Computed values

[scalar-relativistic ωB97M-V] an isolated pair of neutral Na and Br atoms, lowest electronic state found, relative to the separate atoms (remark: not checked against measurements): V(r = 0.2 Å) = 7403.8 eV, V(r = 0.25 Å) = 4670.3 eV, V(r = 0.3 Å) = 3062.6 eV, V(r = 0.35 Å) = 2080.2 eV, V(r = 0.4 Å) = 1461.9 eV, V(r = 0.45 Å) = 1062.1 eV
[scalar-relativistic LDA] an isolated pair of neutral Ne and Ir atoms, lowest electronic state found, relative to the separate atoms (remark: not checked against measurements): V(r = 0.25 Å) = 7356.8 eV, V(r = 0.3 Å) = 4704.8 eV, V(r = 0.35 Å) = 3138.9 eV, V(r = 0.4 Å) = 2180.6 eV, V(r = 0.45 Å) = 1559.2 eV, V(r = 0.5 Å) = 1132.5 eV
[scalar-relativistic CCSD(T)] isolated neutral H–Pt atom pair, lowest state found, referenced to the free atoms (remark: not checked against measurements; lacks spin-orbit coupling, which matters here): V(r = 0.45 Å) = 180.3 eV, V(r = 0.5 Å) = 130.8 eV, V(r = 0.6 Å) = 70.48 eV, V(r = 0.7 Å) = 38.46 eV, V(r = 0.8 Å) = 20.54 eV, V(r = 0.9 Å) = 10.14 eV
[scalar-relativistic PBE0] isolated neutral F–In atom pair, lowest state found, referenced to the free atoms (remark: not checked against measurements): V(r = 0.2 Å) = 8192.5 eV, V(r = 0.25 Å) = 5045.8 eV, V(r = 0.3 Å) = 3304.7 eV, V(r = 0.35 Å) = 2289.2 eV, V(r = 0.4 Å) = 1649.4 eV, V(r = 0.45 Å) = 1203.8 eV
[scalar-relativistic LDA] isolated neutral Re–Hg atom pair, lowest state found, referenced to the free atoms (remark: not checked against measurements): V(r = 1 Å) = 330.0 eV, V(r = 1.1 Å) = 207.2 eV
[scalar-relativistic ωB97M-V] isolated neutral Si–Cu atom pair, lowest state found, referenced to the free atoms (remark: not checked against measurements): V(r = 1.8 Å) = -1.067 eV, V(r = 2 Å) = -2.073 eV
[scalar-relativistic MP2] isolated neutral Fe–La atom pair, lowest state found, referenced to the free atoms (remark: not checked against measurements; less sure, as one determinant describes the pair poorly): V(r = 2 Å) = -1.180 eV
[scalar-relativistic r2SCAN] isolated neutral Y–Lu atom pair, lowest state found, referenced to the free atoms (remark: not checked against measurements): V(r = 0.8 Å) = 565.0 eV, V(r = 0.9 Å) = 347.6 eV, V(r = 1 Å) = 217.0 eV, V(r = 1.1 Å) = 137.8 eV, V(r = 1.2 Å) = 89.35 eV, V(r = 1.3 Å) = 58.13 eV
[scalar-relativistic MP2] isolated neutral Mn–In atom pair, lowest state found, referenced to the free atoms (remark: not checked against measurements): V(r = 2.4 Å) = 0.472 eV, V(r = 2.6 Å) = 0.060 eV
[scalar-relativistic PBE0] isolated neutral Al–Sn atom pair, lowest state found, referenced to the free atoms (remark: not checked against measurements): V(r = 2 Å) = 0.564 eV, V(r = 2.2 Å) = -1.190 eV, V(r = 2.4 Å) = -1.994 eV
[scalar-relativistic r2SCAN] an isolated pair of neutral H and Se atoms, lowest electronic state found, relative to the separate atoms (remark: not checked against measurements): V(r = 1.2 Å) = -2.194 eV
[scalar-relativistic ωB97M-V] an isolated pair of neutral Ru and Cd atoms, lowest electronic state found, relative to the separate atoms (remark: not checked against measurements): V(r = 1.4 Å) = 41.72 eV, V(r = 1.5 Å) = 27.70 eV, V(r = 1.6 Å) = 18.51 eV, V(r = 1.8 Å) = 7.640 eV, V(r = 2 Å) = 2.708 eV, V(r = 2.2 Å) = 0.652 eV